Simulation summary

Compound	Symmetry	System	Functional	Remark	Isotropic hyperfine constant a$_{iso}$ of ¹³⁹La [MHz]	b(¹³⁹La) (A∥ = a$_{iso}$ + 2b) [MHz]
hexagonal La$_2$O$_3$	P$\bar{3}$m1	pair made of hafnium at the lanthanum position and yttrium at the lanthanum position (Hf$_\text{La}$–Y$_\text{La}$), charge 0, spin 1/2, about C1 symmetry, nucleus: La with 7 O at 2.34 to 2.75 Å, 3.85 Å from the atom with the most spin	HSE	the isotropic part lacks core polarization	20.7	-0.42